DFT results

With r²SCAN, we obtain for rhombohedral CGaMo<sub>2</sub> [R3m] a density of states N(E) averaged over approximately E<sub>F</sub> ± 0.2 eV of 0.483 states/eV per atom and a Fermi-surface average of v<sub>F</sub> of 4.815 10⁵ m/s.
Calculations on tetragonal Cl<sub>5</sub>Cs<sub>2</sub>FTc [I4mm] with GGA-PBEsol yield a density of states N(E) averaged over approximately E<sub>F</sub> ± 0.2 eV of 1.587 states/eV per atom, a Hill shear modulus of 5.81 GPa, a VRH Young's modulus of 14.92 GPa, a c<sub>11</sub> of 17.13 GPa, a c<sub>12</sub> of 6.11 GPa and a c<sub>13</sub> of 9.67 GPa.
With DFT-LDA, we obtain for hexagonal GePd<sub>2</sub> [P6<sub>3</sub>/mmc] a density of states N(E) averaged over approximately E<sub>F</sub> ± 0.2 eV of 0.554 states/eV per atom.
Calculations on hexagonal Al<sub>3</sub>Pd<sub>2</sub>Y [P6/mmm] with r2SCAN-L yield a density of states N(E) averaged over approximately E<sub>F</sub> ± 0.2 eV of 0.425 states/eV per atom.
Calculations on tetragonal Nb<sub>4</sub>O<sub>5</sub> [I4/m] with r2SCAN-L yield a density of states N(E) averaged over approximately E<sub>F</sub> ± 0.2 eV of 0.362 states/eV per atom.
With optPBE-vdW, we obtain for rhombohedral Nb<sub>2</sub>W<sub>5</sub> [R-3m] a density of states N(E) averaged over approximately E<sub>F</sub> ± 0.2 eV of 0.426 states/eV per atom.
Calculations on a two-dimensional crystal of SSeTa (+3% uniaxial strain along a shortest lattice vector, other dimensions held) with r²SCAN yield a density of states N(E) averaged over approximately E<sub>F</sub> ± 0.2 eV of 0.820 states/eV per atom, an elastic strain energy of 10.26 meV/atom and a 2D uniaxial stress σ (positive in tension) of 3.217 N/m.
With DFT-LDA, we obtain for tetragonal NbRu<sub>3</sub> [I4/mmm] (on the lattice of NbAl3) a density of states N(E) averaged over approximately E<sub>F</sub> ± 0.2 eV of 1.266 states/eV per atom and a Fermi-surface average of v<sub>F</sub> of 3.779 10⁵ m/s.